Computed values

Calculations on N_O-F complex near the a-SiO2/a-InGaZnO4 interface (1.3 angstroms inside the InGaZnO4 (amorphous) from interface 1) with hybrid DFT (HSE06) (remark: one site in one model; includes a wider rearrangement of the stack; a lower state of another sort isn't counted; an unsure charge correction; its depth differs with its charge; not checked against measurements) yield an E_B, positive when bound, relative to interstitial F 5.1 Å deep in amorphous InGaZnO4, E_F at the centre of the amorphous InGaZnO4 gap of 2.17 eV.